Calculated properties

Al-site-doped AlN (P63mc, [C]/([C]+[Al]) = 6.25%, N_C = 3.0×10²¹ cm⁻³), neutral dopants repeated periodically, r2SCAN lattice constants of the undoped host, site symmetry m (Cs), SOC neglected | LAK on r²SCAN geometries (remark: not checked against measurements) | computed first moment of the lowest majority-spin in-gap impurity band above the VBM: 0.61 eV | computed lower band edge of the lowest impurity band in the majority-spin channel inside the gap, above the valence-band top: 0.25 eV | computed top of the lowest majority-spin impurity band in the gap above the valence band edge: 0.80 eV | filling fraction of the lowest in-gap impurity band in the majority spin channel: 100 % | localisation on the C atom of the lowest majority-spin in-gap impurity band: 3 % | C-neighbor weight of the lowest impurity band in the majority-spin gap: 68 %
H-terminated 4H-SiC(0001) with one H per surface Si, reaction Si-H* + SiH3(NiPr2) → Si-SiH3* + HNiPr2 (ligand exchange on a hydrogen-ended surface), in-plane supercell area of 0.98 nm² | HSE06-D3(BJ)//r²SCAN+rVV10 (remark: not checked against measurements; on the hexagonally stacked one of this polytype's two terraces) | ΔE_ads of the pre-reaction complex (negative when bound): -0.57 eV | E_rxn (non-interacting reactants to non-interacting products): 0.10 eV | pre-desorption reaction energy E_rxn (vs. separated reactants): -0.33 eV | desorption energy of the gas-phase product: 0.43 eV
amorphous multicomponent oxide with In, Ga and Zn cations in a mole ratio of 1:1:4, O atom (bonded to 1 Ga and 2 Zn at 1.86 to 1.95 Å), melt-quench model no. 5, without defects | HSE06 on r²SCAN geometries (remark: such values missed their lab check; a learned potential made the glass) | C_Q(¹⁷O): 5.90 MHz
zinc-blende BN, Cu at the B position, charge 0, spin 1, about C2v symmetry, nucleus: B with 4 N at 1.54 to 1.57 Å, 2.59 Å from the atom with the most spin, mean of 2 alike | DFT-HSE06 (remark: in a test radical the isotropic part was over 25% off the all-electron value) | isotropic ¹¹B hyperfine coupling constant: -4.47 MHz | b(¹¹B) (A∥ = a + 2b): 1.13 MHz
polar orthorhombic (Pca21) ZrO2 with Y on 3.12% of the cation sites, Gd on 3.12% of the cation sites and compensating vacancies on 1.56% of the O sites, stress-free, one quasi-random Zr30YGdO63 cell, single domain, axis 1 the long one and 3 along the polarization as counted from fluorite | DFT-HSE06 (remark: not checked against measurements) | stress-form piezoelectric constant (e33): -1.27 C m⁻² | stress-form piezoelectric constant (e31): -1.65 C m⁻² | stress-form piezoelectric constant (e32): -1.69 C m⁻² | stress-form piezoelectric constant (e15): -0.27 C m⁻² | stress-form piezoelectric constant (e24): 0.61 C m⁻²
Al₂O₃(0001) (α phase, hydroxylated, terminal OH: 5.1 nm⁻², bridging OH: 5.1 nm⁻²), O atom (bonded to H and C; accepting an H bond from O, donating an H bond to O) of intact adsorbed acetylacetone (enol), surface coverage 0.73 nm⁻² | r²SCAN+rVV10 (remark: a bond of the surface opens) | O–H bond length: 1.05 Å | O–C bond length: 1.31 Å | d(H···A) of the H-bond accepted from O: 2.04 Å | hydrogen-bond distance from the donated H to the O acceptor: 1.44 Å | z coordinate relative to the highest non-hydrogen atom of the slab without adsorbate: 0.6 Å
amorphous In-Ga oxide (In:Ga = 1:1), O atom (bonded to 2 In and 1 Ga; 3.02 Å from the defect) at an O vacancy holding one H (charge -1; as H on metal; the missing O was bonded to 3 In and 1 Ga; nearest metals Ga at 1.5 Å, In at 2.4 Å, In at 2.4 Å, In at 2.5 Å and Ga at 3.6 Å) | DFT-r2SCAN (remark: such values missed their lab check; a learned potential made the glass; it may ionize in a larger cell; metals trap two of the electrons, and in HSE06 such forms are almost never as stable as charge +1) | C_Q(¹⁷O): 1.82 MHz | quadrupolar asymmetry: 0.37
amorphous In-Zn-O with In:Zn = 2:1, O atom (bonded to 3 In and 1 Zn; 3.85 Å from the defect) at interstitial H (charge +1; as a hydroxyl; nearest metals In at 2.7 Å, In at 2.8 Å, Zn at 2.8 Å, In at 2.9 Å and In at 3.1 Å) | DFT-r2SCAN (remark: not checked against measurements; a learned potential made the glass; without the cell's charged background, about 0.2 eV higher per unit of positive charge; with the core hole its sign may differ) | initial-state ΔBE(O 1s) vs. the O mean in the defect-free film: 0.19 eV | change in the atom's initial-state O 1s binding energy on introducing the defect: 0.05 eV
beta-Ga₂O₃, vanadium at the Ga position, octahedral Ga site, +2 charge state, free-carrier scattering neglected, defect concentration 1×10²⁰ cm⁻³ | r²SCAN + T-matrix and Boltzmann transport (remark: this method missed its lab check on dopants that give free carriers; the change in the bonds probably reaches beyond the atoms calculated) | mean phonon-defect scattering rate at 1.5 THz (mass perturbation only): 0.030 ns⁻¹ | mean phonon-defect scattering rate at 2 THz (mass perturbation only): 0.11 ns⁻¹ | mean phonon-defect scattering rate at 3 THz (mass perturbation only): 0.52 ns⁻¹ | mean phonon-defect scattering rate at 4 THz (mass perturbation only): 3.9 ns⁻¹ | mean phonon-defect scattering rate at 6 THz (mass perturbation only): 8.8 ns⁻¹
amorphous SiO2 with 2.1 OSiMe3 and 2.1 OH per nm², etch step (*O)3Si(OH) + HF(g) + NH3(g) → (*O)2SiF(OH) + *OH + NH3(g) (HF breaking the Si-O back bond, with NH3 as the proton's relay), at the Si that starts bonded to O at 1.60, O at 1.61, O at 1.62 and O at 1.65 Å, whose 1.61 Å bond breaks, 1.45 nm² cell | r²SCAN+rVV10 (remark: one patch of a glass that a learned potential made; one site of one small amorphous model) | zero-point energy difference, transition state minus isolated reactants: 0.18 eV | ΔZPE of reaction (isolated reactants to isolated products): 0.12 eV
Si₄O₅N₂/Si(001), Si dangling bond (backed by three Si, a centre of the Pb family) with added SH near the interface, at a depth of 0.9 Å in the Si from interface 1 | DFT-HSE06 (remark: one site in one model; the site was built around H, so may be tight; a lower structure may be missing; not checked against measurements) | passivation reaction energy (negative if exothermic) exchanging atoms with orthorhombic S8 and H2 molecules (Fermi level at mid-gap of Si): 0.14 eV | reaction energy ΔE of defect + H₂S → passivated defect + 1/2 H₂ (Fermi level at Si midgap, negative when exothermic): 0.57 eV
wurtzite GaN (space group No. 186), Si–Mg complex (Si_Ga–Mg_Ga), global-minimum configuration found for each charge state | DFT-r2SCAN (remark: not checked against measurements) | Ω_rel at q = 0: -2.7 Å3 | rate of change of formation energy with (001) in-plane biaxial tensile strain at charge 0: 32 meV/% | rate of change of the formation energy with uniaxial-stress tensile strain along [100], q = 0, lowest value over orientations: 0 meV/% | maximum ∂E_form/∂ε over orientations, uniaxial tension along [100] with lateral relaxation, charge state 0: 16 meV/%
gaseous TiCl3(hfac)⁺, doublet, cation of: trichloro(hexafluoroacetylacetonato)titanium | ωB97X-D3(BJ) | zero-point energy: 1.976 eV
(101̄4) surface of MnCl₂, reaction Mn(PEt3)2* + 2 Cl* → Mn vacancy + MnCl2(PEt3)2(g) at a top Mn atom (originally bonded to 5 Cl), surface area of 1.58 nm² per cell | r²SCAN+rVV10 (remark: not checked against measurements; a state may be metastable) | energy change on desorption of the etch product: 2.23 eV
SnF4(001), reaction Sn(acnac)2* + 2 F* → Sn vacancy + SnF2(acnac)2(g) (acnac = 4-iminopent-2-en-2-olate) at a top Sn atom (originally bonded to 6 F), 1.65 nm² cell | RPBE//r²SCAN+rVV10 (remark: not checked against measurements) | energy change on desorption of the etch product: 1.44 eV
C (space group Fd-3m), Pt on C's site, net spin 1 μB at charge +1 and 0 μB at charge 0 | DFT-r2SCAN (remark: the spin is unsure; a lower electronic state was found; such values missed their lab check) | lattice relaxation energy in charge state +1, starting from the relaxed structure of charge state 0: 0.31 eV | Huang–Rhys factor on the q = +1 potential energy surface, starting from the q = 0 structure: 15 | effective phonon frequency ħΩ for charge state +1 in the +1/0 configuration coordinate diagram: 21 meV | lattice relaxation energy in charge state 0, starting from the relaxed structure of charge state +1: 0.31 eV | Huang–Rhys factor on the q = 0 potential energy surface, starting from the q = +1 structure: 11 | effective phonon frequency ħΩ for charge state 0 in the +1/0 configuration coordinate diagram: 29 meV
pristine m-WO₃(001), ordered monolayer of the phosphonic acid C11H23O3P (R-PO(OH)2 → RPO3H* + H*, R = undec-10-enyl, H* on a surface anion), coverage 1.84 molecules nm⁻², 1 per surface cell | BEEF-vdW on rev-vdW-DF2 geometries (remark: this kind of calculation missed its lab check; such changes were mostly too negative; protons moved, so the layer isn't quite the equation's product) | change in work function after coating, taken as the vacuum-level step with band bending neglected: -1.00 eV
ferroelectric LiTaO3 (space group R3c), interstitial Co, with the pure elements as reservoirs | rev-vdW-DF2 with HSE06 band edges (remark: a lower state may be missing; not checked against measurements) | E_form (EF at midgap): 0.60 eV | stable charge state q at midgap EF: 3 e
AlF₂I(ads) → AlF₂(ads) + I(ads) on Al-terminated D023-ZrAl₃(110) | rev-vdW-DF2 (remark: this method missed its lab check) | intrinsic activation energy of the surface step, from the adsorbed reactant: 0.08 eV | apparent activation energy relative to the gas-phase reactant: -2.35 eV
one Mg adatom at the A step of Os(0001), the step with a square microfacet | transition-state theory on PBEsol with r²SCAN+rVV10's prefactor (remark: the same calculation in r2SCAN+rVV10 missed its lab check on barriers; only a scale, as the barrier is under 3 kT) | hop frequency per pathway on the terrace at 25 °C: 1.5e+11 s⁻¹ | hop frequency per pathway on the terrace at 100 °C: 2.6e+11 s⁻¹ | hop frequency per pathway on the terrace at 250 °C: 5e+11 s⁻¹ | hop frequency per pathway on the terrace at 400 °C: 7.2e+11 s⁻¹
zinc-blende InP (space group F-43m), B on In's site next to interstitial H, charge +1, atom: P with 1 H at 1.42 Å and 3 In at 2.56 Å, 1.4 Å from the defect | HSE06 ΔSCF on r²SCAN geometries (remark: such values missed their lab check, which had only other elements; one k-point can split like atoms by about 0.3 eV) | P 2p core-level binding energy shift from the defect-free crystal: 0.67 eV
glassy CaMgSi₂O₆, reaction Mg-O + NH3 → Mg-NH2 + H-O of one molecule with one Mg-O bond, low-product bond of 1.97 Å, the attacked Mg in 4-fold O coordination, the leaving O linked to 1 Si and 2 Mg at 112° and 125° to the bond | r²SCAN on r²SCAN+rVV10 geometries (remark: not checked against measurements; a learned potential made the glass; other bonds change too; the search is unsure in glasses with a metal) | pre-reactive complex energy relative to the separated reactants (free molecule and empty glass): -0.20 eV
A-La₂O₃, Hf at the La position, charge +1, on the O site with 4 La at 2.37 to 2.45 Å, atom: O with 1 Hf at 2.17 Å and 4 La at 2.61 to 2.87 Å, 2.2 Å from the defect | r²SCAN ΔSCF (remark: such values missed their lab check) | O 1s BE shift referenced to the same crystallographic site in the pristine host: 0.53 eV | O 1s core-level shift with respect to the site-averaged pristine bulk value: 0.27 eV | O 1s initial-state CLS vs. the equivalent site in defect-free bulk: 0.37 eV | final-state term of the O 1s CLS (referenced to the equivalent site in the defect-free bulk): 0.16 eV
the reaction CHCHCHCHC* → CCHCHCHC* + H* on Al/Cu-terminated θ-CuAl2(101) | r²SCAN+rVV10//rev-vdW-DF2 (remark: the same calculation in rev-vdW-DF2 missed its lab check; the surface itself rearranges) | intrinsic activation energy of the surface step, from the adsorbed reactant: 1.32 eV